DFT results

Task: estimate the PET-MAD-S 1.6 (machine-learned potential) result for In5IrLa (No. 123) (+0.8% biaxial strain parallel to (001)).
Answer: energy relative to the unstrained cell 1.014 meV/atom and mean in-plane stress, positive in tension 0.842 GPa

Task: estimate the GGA-PBEsol result for a freestanding sheet of W2MoTe6.
Answer: lattice constant a 6.054 Å, mean distance to the nearest neighbour 2.708 Å and height between the outermost atoms 3.620 Å

Task: estimate the AM05 result for Sb2TaOsO8 (No. 82).
Answer: density of states within about 0.4 eV of the Fermi level 0.253 states/eV per atom, spin polarisation near the Fermi level -17.76 % and largest spin moment on one atom 0.423 μB

Task: estimate the GGA-PBEsol result for Al5As2Sb3 (No. 119) (+1% biaxial strain parallel to (001)).
Answer: lowest optical phonon at the zone centre (negative if imaginary) 53.58 cm⁻¹